DFT results

| Crystal | Functional | Remark | Energy of the segregated solute minus that at its most stable site in bulk Cu [eV] |
|---|---|---|---|
| GB diffusion of Ta in the Σ5 (210)[001] symmetric tilt GB of fcc Cu | PBEsol | the same calculation in r2SCAN missed its lab check | -0.57 |